Computed values

Q: What does r2SCAN give for orthorhombic HfSn3 [Cmmm, orthorhombic]?
A: The density is 8.60 g/cm³, the energy above competing phases is 44 meV/atom, the cohesive energy is 4.19 eV/atom and the states at Fermi level is 0.33 per eV per atom.

Task: estimate the r2SCAN+rVV10 result for triclinic Sb2SiSe7 [P1, triclinic].
Answer: density 4.76 g/cm³, energy above competing phases 29 meV/atom and cohesive energy 3.20 eV/atom

Task: estimate the r2SCAN result for GaV4O8 [C2].
Answer: density 4.76 g/cm³ and cohesive energy 5.79 eV/atom

Task: estimate the r2SCAN result for orthorhombic TiFe2B4 [Immm, orthorhombic].
Answer: density 5.77 g/cm³, energy above competing phases 54 meV/atom, cohesive energy 6.10 eV/atom and states at Fermi level 0.34 per eV per atom